Simulation summary

When Rh2NbGe (space group I4/mmm) is calculated with r²SCAN, the density of states at the Fermi level is 0.51 per eV per atom.
We ran r²SCAN on CO3Ti8 (space group C2/m) and found that its density of states at the Fermi level is 0.50 per eV per atom.
We ran r²SCAN on NbPtCu (space group P-6m2) and found that its density of states at the Fermi level is 0.65 per eV per atom.
We ran r²SCAN on FeRh15Ir4 (space group P4/mmm) and found that its density of states at the Fermi level is 1.05 per eV per atom.
We ran r²SCAN on CuFeSn4 (space group I4/mcm) and found that its density of states at the Fermi level is 0.29 per eV per atom.
We ran r²SCAN on Zr4Ru7P6 (space group Im-3m) and found that its density of states at the Fermi level is 0.35 per eV per atom.
We ran r²SCAN on Ca2Ge3InNi4 (space group P-4m2) and found that its density of states at the Fermi level is 0.57 per eV per atom.
We ran r²SCAN on PtZnZr4 (space group I422) and found that its density of states at the Fermi level is 0.87 per eV per atom.